Compound, Case, Functional, Remark, Result
amorphous Al2O3 with 7.2 OH/nm², "reaction WF6 → WF5* + F* at a full inhibitor layer of aniline (bound by aniline + OH* → C6H6N* + H2O; 4.5 per nm²), 1.11 nm² cell, gas at 10 Pa", transition-state theory on rev-vdW-DF2//r²SCAN+rVV10, not checked against measurements; a higher saddle may lie on the way; one patch of a glass that a learned potential made; the slab has a lower form; with estimated vibrations, log10 of the rate constant of the reaction from the adsorbed state in s⁻¹ (400 °C) -9.2
amorphous SiO2 with 4.1 OH/nm², "reaction [C11H19O2]* + MoCl5 → Cl* + [C11H19O2]MoCl4* at a full inhibitor layer of 2,2,6,6-tetramethyl-3,5-heptanedione (enol) (bound by Hthd + OH* → C11H19O2* + H2O; 1.4 per nm²), less one molecule per cell,, 1.45 nm² cell, gas at 10 Pa", transition-state theory on rev-vdW-DF2//r²SCAN+rVV10, "not checked against measurements; from a constrained structure, not a true saddle; one patch of a glass that a learned potential made; the slab has a lower form; with estimated vibrations", log10 of the rate constant of the reaction from the adsorbed state in s⁻¹ (400 °C) -17.4
a-Si3N4 with 4.3 NH2/nm² and 4.3 NH/nm², "reaction Mo(CO)6 → MoC6O6(NH2)* (in which the surface's Si-N bond parts, with what it took from the surface in brackets) at a full inhibitor layer of butylamine (bound by BuNH2 → C4H11N*; 1.7 per nm²), 1.16 nm² cell, gas at 10 Pa", transition-state theory on rev-vdW-DF2//r²SCAN+rVV10, not checked against measurements; its edge-sharing tetrahedra may be unusually reactive; one patch of a glass that a learned potential made; the slab has a lower form; with estimated vibrations, log10 of the rate constant of the reaction from the adsorbed state in s⁻¹ (250 °C) -0.4
amorphous HfO2 with 6.7 OH/nm², "reaction [C2H2N3]* + Hf(NMe2)4 → NMe2* + [C2H2N3]Hf(NMe2)3* (Hf(NMe2)4 = tetrakis(dimethylamido)hafnium) at a full inhibitor layer of 1,2,4-triazole (bound by triazole + OH* → C2H2N3* + H2O; 4.2 per nm²), less one molecule per cell,, 1.19 nm² cell, gas at 10 Pa", transition-state theory on ωB97M-V//r²SCAN+rVV10, "not checked against measurements; from a constrained structure, not a true saddle; one patch of a glass that a learned potential made; with estimated vibrations", log10 of the rate constant of the reaction from the adsorbed state in s⁻¹ (250 °C) 1.3
bare TiN(100) surface, "reaction MoO2Cl2 → MoO2Cl2* (between the inhibitors) at a full inhibitor layer of butyltrihydroxysilane (bound by Si(nBu)(OH)3 → SiC4H11O3* + ½ H2; 5.6 per nm²), less one molecule per cell,, 1.78 nm² cell, gas at 10 Pa", transition-state theory on optB88-vdW//r²SCAN+rVV10, "not checked against measurements; from a constrained structure, not a true saddle; the top may be a constrained point on the way into the layer; with estimated vibrations", log10 of the rate constant of the reaction from the adsorbed state in s⁻¹ (400 °C) 9.2
bare molybdenum(110), "reaction Mo(C6H6)2 → C12H11Mo* + H* (by C-H scission) at a full inhibitor layer of acetic acid (bound by AcOH → C2H3O* + O* + ½ H2; 3.9 per nm²), less one molecule per cell,, 1.54 nm² cell, gas at 10 Pa", transition-state theory on optB88-vdW//r²SCAN+rVV10, "not checked against measurements; a spectator ligand has slipped on or left its metal; an unconfirmed saddle; the inhibitors move aside, over an unknown barrier; with estimated vibrations", log10 of the rate constant of the reaction from the adsorbed state in s⁻¹ (250 °C) 12.3; log10 of the reverse rate constant in s⁻¹ (250 °C) 7.5
"AlN(0001), with NH2 on three in four of the top Al atoms and NH3 on the rest", "reaction N-H* + Ru(dmbd)(CO)3 → N-Ru(CO)3(dmbd·H)* (Ru(dmbd)(CO)3 = tricarbonyl(2,3-dimethylbutadiene)ruthenium), 1.00 nm² cell, gas at 10 Pa", transition-state theory on optB88-vdW//r²SCAN+rVV10, r2SCAN+rVV10 missed its lab check on sticking probabilities; the polar slab has an unscreened field; with estimated vibrations, log10 of the rate constant of the reaction from the adsorbed state in s⁻¹ (250 °C) -9.8
wurtzite-type CoO(0001) surface with a bridging OH coverage of 5.7 nm⁻² (model of the native oxide of Co), "reaction Hf(NEtMe)4 → Hf(NEtMe)3* + NEtMe* (with further changes of bonds; Hf(NEtMe)4 = tetrakis(ethylmethylamido)hafnium), 1.40 nm² cell, gas at 10 Pa", transition-state theory on rev-vdW-DF2//r²SCAN+rVV10, this method missed its lab check on sticking probabilities; a higher saddle may lie on the way; includes a rearrangement of the surface; this method nearly closes the oxide's gap; with estimated vibrations, log10 of the rate constant of the reaction from the adsorbed state in s⁻¹ (250 °C) 9.1
bare ruthenium(0001), "reaction AlCl3 → AlCl2* + Cl* at a full inhibitor layer of aniline (bound by aniline → C6H6N* + ½ H2; 1.9 per nm²), less one molecule per cell,, 1.57 nm² cell, gas at 10 Pa", transition-state theory on rev-vdW-DF2//r²SCAN+rVV10, not checked against measurements; with estimated vibrations, log10 of the rate constant of the reaction from the adsorbed state in s⁻¹ (250 °C) 12.3
amorphous TiO2 with 4.1 OH/nm², "reaction O-H* + Ti(NMe2)4 → O-Ti(NMe2)3* + HNMe2 (Ti(NMe2)4 = tetrakis(dimethylamido)titanium) at a full inhibitor layer of butanethiol (bound by BuSH + OH* → C4H9S* + H2O; 2.7 per nm²), 1.46 nm² cell, gas at 10 Pa", transition-state theory on optB88-vdW//r²SCAN+rVV10, "not checked against measurements; a lower path may exist; a surface atom is drawn up, over an unknown barrier; from a constrained structure, not a true saddle; one patch of a glass that a learned potential made; the top may be a constrained point on the way into the layer; with estimated vibrations", log10 of the rate constant of the reaction from the adsorbed state in s⁻¹ (250 °C) 3.6
bare tungsten(110), "reaction Mo(MeCp)(CO)2(NO) → Mo(MeCp)(CO)(NO)* + CO* (Mo(MeCp)(CO)2(NO) = dicarbonyl(methylcyclopentadienyl)(nitrosyl)molybdenum) at a full inhibitor layer of acetic acid (bound by AcOH → C2H3O2* + ½ H2; 7.4 per nm²), less one molecule per cell,, 1.48 nm² cell, gas at 10 Pa", transition-state theory on rev-vdW-DF2//r²SCAN+rVV10, "not checked against measurements; from a constrained structure, not a true saddle; other bonds change too; the inhibitors move aside, over an unknown barrier; the top may be a constrained point on the way into the layer; with estimated vibrations", log10 of the rate constant of the reaction from the adsorbed state in s⁻¹ (250 °C) -18.6
hydroxylated m-ZrO2(-111) surface (4.5 bridging OH/nm²), "reaction O-H* + HfCp(NMe2)3 → O-Hf(NMe2)3* + CpH (HfCp(NMe2)3 = (cyclopentadienyl)tris(dimethylamido)hafnium), 1.33 nm² cell, gas at 10 Pa", transition-state theory on optB88-vdW//r²SCAN+rVV10, "r2SCAN+rVV10 missed its lab check on sticking probabilities; a lower, reacted state exists; includes a rearrangement of the surface; other bonds change too; with estimated vibrations", log10 of the rate constant of the reaction from the adsorbed state in s⁻¹ (250 °C) 8.5
bare cobalt(0001), "reaction [C2H3O2]* + Hf(NMe2)4 → NMe2* + [C2H3O2]Hf(NMe2)3* (Hf(NMe2)4 = tetrakis(dimethylamido)hafnium) at a full inhibitor layer of acetic acid (bound by AcOH → C2H3O2* + ½ H2; 6.8 per nm²), 1.47 nm² cell, gas at 10 Pa", transition-state theory on rev-vdW-DF2//r²SCAN+rVV10, "not checked against measurements; from a constrained structure, not a true saddle; with estimated vibrations", log10 of the rate constant of the reaction from the adsorbed state in s⁻¹ (250 °C) -21.9
clean (001) surface of C54-type TiSi2, "reaction [C2H3O2]* + Hf(NMe2)4 → NMe2* + [C2H3O2]Hf(NMe2)3* (Hf(NMe2)4 = tetrakis(dimethylamido)hafnium) at a full inhibitor layer of acetic acid (bound by AcOH → C2H3O2* + H*; 3.2 per nm²), less one molecule per cell,, 1.57 nm² cell, gas at 10 Pa", transition-state theory on rev-vdW-DF2//r²SCAN+rVV10, not checked against measurements; an unconfirmed saddle; the slab has a lower form; with estimated vibrations, log10 of the rate constant of the reaction from the adsorbed state in s⁻¹ (250 °C) -0.9
bare platinum(111), "reaction Hf(OtBu)4 → Hf(OtBu)3* + OtBu* (Hf(OtBu)4 = tetrakis(tert-butoxo)hafnium), 1.67 nm² cell, gas at 10 Pa", transition-state theory on optB88-vdW//r²SCAN+rVV10, r2SCAN+rVV10 missed its lab check on sticking probabilities; its electronic state is in doubt; the saddle may be that of another motion; with estimated vibrations, log10 of the rate constant of the reaction from the adsorbed state in s⁻¹ (250 °C) 5.9
bare copper(111), "reaction SiMe2(tBu)(NMe2) → SiMe2(tBu)* + NMe2* (SiMe2(tBu)(NMe2) = (tert-butyl)(dimethylamino)dimethylsilane), 0.88 nm² cell, gas at 10 Pa", transition-state theory on optB88-vdW//r²SCAN+rVV10, r2SCAN+rVV10 missed its lab check on sticking probabilities; with estimated vibrations, log10 of the rate constant of the reaction from the adsorbed state in s⁻¹ (250 °C) -8.4